Calculated properties

Task: estimate the DFT (r2SCAN) result for PdAu3Cu4Sn4 (I4mm).
Answer: mixing enthalpy with respect to P4/nmm PdCuSn and P4/nmm AuCuSn 1.373 meV atom⁻¹